Calculated properties

When a single Mo adatom on one layer of pseudomorphic Co on Cu(100) is calculated with r2SCAN+rVV10 (remark: this method missed its lab check on metal adatoms; the adatom is metastable, as it's lower once it enters or rearranges the surface; the added element's arrangement is assumed), the E<sub>b</sub> of the adatom relative to the free atom (negative = bound) is -3.656 eV.

We ran r2SCAN+rVV10 on a single Mo adatom on Ru(0001) with both in-plane lattice constants reduced by 1.5% (remark: this method missed its lab check on metal adatoms) and found that its E<sub>b</sub> of the adatom relative to the free atom (negative = bound) is -4.942 eV.